First-principles data

finite-field PBEsol predicts that those unreacted O-H bonds that were held in place (3 per cell) around the step O-H* + SiMe3(NMe2) → O-SiMe3* + HNMe2 on hydroxylated monoclinic HfO2(-111), with 2.3 terminal OH and 2.3 bridging OH per nm² (1.3 nm² cell) (remark: not checked against measurements; each bond is taken as a local mode) has a total infrared stretching intensity before the reaction step, polarised perpendicular to the surface of 62 km/mol.
HSE06 on r2SCAN geometries predicts that interstitial Ca at the Lomer edge dislocation in Si (Fd-3m, cubic) (Burgers vector 1/2⟨110⟩, line along ⟨110⟩, glide plane (001), core structure: 5/7 ring, one defect per 15.4 Å of line) (remark: the same calculation in r2SCAN missed its lab check; the crystal between the cell's cores is strongly sheared) has a binding energy to the dislocation (positive = attractive) at a Fermi level 0.23 eV above the VBM of 2.45 eV and a binding energy to the dislocation (positive = attractive) at a Fermi level 0.93 eV above the VBM of 2.70 eV.
ωB97M-V//r2SCAN+rVV10 gives the ligand transfer F* + SiCl4 → Cl* + SiFCl3, which hands Cl to a top Zr atom (originally bonded to 5 F and 3 O; already with 1 Cl in place of as many F) on fluorinated m-ZrO2(-111) with 18.0 F/nm² (1.33 nm^2 surface supercell) (remark: r2SCAN+rVV10 missed its lab check on barriers; a higher saddle may lie on the way; the starting surface has a lower form; the surface is metastable, as it has a lower form) a reaction barrier with respect to the adsorbed reactant of 1.13 eV, a transition-state energy vs. reactants at infinite separation of 0.63 eV and an E_a,rev (from the adsorbed products) of 0.52 eV.
rev-vdW-DF2 on r2SCAN+rVV10 geometries predicts that one Hf atom on free-standing monolayer 1T-TiS2 with one S vacancy in the upper face (remark: the same calculation in r2SCAN+rVV10 missed its lab check; the atom pulls one of the sheet's from its place) has a binding strength at the deepest site, measured from the isolated atom (positive if bound) of 6.42 eV, a transition-state energy for penetration relative to the free atom of -5.29 eV, an energy at the most stable site relative to an adatom on the pristine sheet of 0.25 eV and a transition-state energy of through-layer migration, adatom on the pristine layer as reference of 1.37 eV.
HSE06 predicts that N_O defect near the interface between amorphous HfO2 and the amorphous In3GaZn2O8 beneath it (mixed In/Zn coordination (3 In, 1 Zn), 2.6 Å inside a-In3GaZn2O8 from interface 1) (remark: one site in one model; shallow levels aren't counted; includes a wider rearrangement of the stack; a more oxidized form may be more stable; its depth differs with its charge) has an energetically favored charge state with the Fermi level at the top of the valence band of amorphous In3GaZn2O8 of 5 e and a stable charge q with the Fermi energy at the amorphous In3GaZn2O8 conduction-band edge of -1 e.
DD-PBE0 on HSE06 geometries predicts that Au_In in bixbyite In2O3 (charge +1, spin 1/2, on the In site with 6 O at a mean 2.18 Å, about Ci symmetry, nucleus: Au with 6 O at 2.03 to 2.27 Å, part of the defect and with the most spin) (remark: transition-metal guests' couplings missed their lab check; this charge is never the stable one; the orbital term is left out, and may be large) has an isotropic HFCC of gold-197 of -41.5 MHz and a dipolar part T of the ¹⁹⁷Au hyperfine coupling (A∥ = a_iso + 2T) of 16.6 MHz.
r2SCAN on r2SCAN+rVV10 geometries predicts that one Xe atom in amorphous SiBCN with 8% H (modelled as Si28B24N54C8H10) (at one cell's lowest site, centred 3.09 Å from the nearest atom of the undisturbed glass, closest contact Xe to H 3.10 Å) (remark: not checked against measurements; the glass is a bond-switching model) has an E(host + dissolved gas) − E(host) − E(free gas) of -0.12 eV.
RPBE predicts that a Ge dangling bond back-bonded to three O atoms near the GeO2/Ge(001) interface (3.7 Å into the amorphous GeO2 from interface 2, total charge 0, reaction: Ge• + HF → Ge-F + H) (remark: one path at one site in one model; not checked against measurements) has a forward reaction barrier of 1.91 eV, an energy of the transition state relative to the final state of 0.47 eV and an energy of reaction (final minus initial state) of 1.44 eV.
HSE06//r2SCAN+rVV10 predicts that 22.4 O/nm² adsorbed on the initially bare 4H-SiC (11-20) surface (1.07 nm^2 surface supercell) (remark: a lower structure may exist; a rebuilt layer, which a real surface needn't reach; r2SCAN+rVV10 missed its lab check on level shifts) has a modification-induced vacuum level shift, measured against the potential deep inside the slab of 1.65 eV.
HSE06 predicts that In_P near the Al2O3/InP(001) interface with In termination of the InP (1.1 Å into the InP from interface 2, the lower cation-terminated (001) face of InP against Al2O3, at a site bonded to 4 In) (remark: one site in one model; this method missed its lab check) has an isotropic HFCC (115In) of the atom with the largest spin population, charge state +1 of 3062.0 MHz.
PBEsol on HSE06 geometries gives an O vacancy (charge 0; 0.6 Å into the amorphous InGaZn4O7 from the interface; nearest its centre are Ga at 1.5 Å, Hf at 2.0 Å and Zn at 2.0 Å) in a stack of bilayer of a-HfO2 on top of a-InGaZn4O7 (remark: atoms' shifts narrowly missed their lab check; one small model of the interface) an initial-state Ga 2p XPS shift produced by the defect at a single atomic site 1.5 Å from its center of 0.03 eV, an initial-state Hf 4f XPS shift produced by the defect at a single atomic site 2.0 Å from its center of 0.27 eV, an initial-state Zn 2p XPS shift produced by the defect at a single atomic site 2.0 Å from its center of 0.16 eV, an initial-state O 1s XPS shift produced by the defect at a single atomic site 2.3 Å from its center of 0.47 eV, an initial-state O 1s XPS shift produced by the defect at a single atomic site 2.8 Å from its center of 0.16 eV and an initial-state O 1s XPS shift produced by the defect at a single atomic site 2.9 Å from its center of -0.08 eV.
RPBE gives Zn at the Σ13 (431)[-111] symmetric tilt grain boundary in fcc Cu (one solute atom per 0.98 nm²) (remark: the same calculation in r2SCAN missed its lab check) an E_seg at the most favorable segregation site, relative to a substitutional site in bulk Cu (negative if bound) of -0.18 eV.
r2SCAN+rVV10 gives the etch step PF3(g) → F (on 1 Si) + PF2 (on 1 N and 1 Si) (PF3 breaking its P-F bond) on bare (0001) surface of β-Si3N4 (supercell cross-section 1.50 nm²) (remark: the saddle covers only a later part of the step; the surface is metastable, as it has a lower form; so low a frequency is only rough) a transition-state imaginary frequency ν‡ (lower limit) of 104 cm⁻¹.
r2SCAN predicts that an In atom (neighbours O at 2.11, 2.14, 2.29, 2.31 and 2.35 Å; H at 1.80 Å; nearest metal Ga at 3.19 Å; 1.8 Å from the defect) at two interstitial H from a split H2 (charge 0; as one H on metal and a hydroxyl; the metals nearest to either H are In at 1.8 Å, Ga at 2.3 Å, In at 2.7 Å, In at 2.7 Å and In at 2.8 Å) in amorphous In-Ga oxide (In:Ga = 1:1) (remark: not checked against measurements; a learned potential made the glass; with the core hole its sign may differ) has an In 1s XPS binding energy shift (initial-state approximation) referenced to the mean of all In sites in the defect-free film of -0.15 eV and a ΔE_B(In 1s, initial state) with respect to the same site in the defect-free cell of -0.52 eV.
PBEsol predicts that interstitial O at the prismatic ⟨a⟩ edge dislocation in Zr (P6_3/mmc, hexagonal) (Burgers vector b = 1/3⟨11-20⟩, dislocation line ∥ [0001], glide plane (1-100), defect spacing along the line 10.2 Å) has a nearest-neighbor distance of O in the bulk of 2.24 angstrom and a Löwdin partial charge of O in bulk material of -0.54 e.
PBEsol on HSE06 geometries predicts that Ag_Ga in beta-Ga2O3 (C2/m, monoclinic) (charge 0, spin 1, on the Ga site with 6 O at a mean 2.00 Å, about Cs symmetry, nucleus: Ga with 6 O at 1.93 to 2.06 Å, 3.08 Å from the atom with the most spin, mean of 2 alike) has a ⁶⁹Ga quadrupolar coupling constant C_Q of -5.07 MHz and an atomic spin population (Voronoi partitioning) of 0.000 electrons.